Computed values

| formula | space group | theory | volume [Å³/atom] |
|---|---|---|---|
| Sr3GeBr2 | Immm | r²SCAN+rVV10 | 33 |